{"formula": "amorphous In-Ga-Zn oxide (In:Ga:Zn = 1:3:2)", "case": "Ga atom (bonded to 4 O; to 5 O without the defect; 2.03 Å from the defect) at an O vacancy (charge 0; the missing O was bonded to 1 In, 2 Ga and 1 Zn; nearest metals In at 1.6 Å, Ga at 2.0 Å, Zn at 2.1 Å, Ga at 2.2 Å and Zn at 3.6 Å)", "xc": "r²SCAN", "remark": "not checked against measurements; a learned potential made the glass; with the core hole its sign may differ", "initial-state ΔBE(Ga 1s) vs. the Ga mean in the defect-free film [eV]": 0.28, "initial-state gallium 1s core-electron binding energy minus that of the same atom without the defect [eV]": 0.27}